Calculated properties

[PBEsol on HSE06 geometries] rutile SnO2 (P42/mnm), Al on Sn's site next to Ga on Sn's site, charge -1, spin 1/2, about Cs symmetry, nucleus: Sn with 6 O at 2.06 to 2.09 Å, 4.75 Å from the atom with the most spin (remark: the isotropic part lacks core polarization): isotropic ¹¹⁹Sn hyperfine coupling a = 30.5 MHz, axial ¹¹⁹Sn hyperfine coupling b (A∥ = a + 2b) = 0.53 MHz